First-principles data

HSE06 on a learned potential's paths predicts that Hf migration by the vacancy mechanism in half-Heusler HfPdSn (F-43m) (path: the easiest) has an activation energy for migration solely on the moving element's own sublattice of 2.68 eV.
HSE06 on a learned potential's paths predicts that Ge migration by the vacancy mechanism in half-Heusler TiPtGe (F-43m) (path: the easiest) has an activation energy for migration solely on the moving element's own sublattice of 3.48 eV.
HSE06 on a learned potential's paths gives Mg vacancy hopping in Cd7MgTe8 (No. 216) (ion charge: 2, path: the easiest) an activation energy for migration solely on the moving element's own sublattice of 2.12 eV.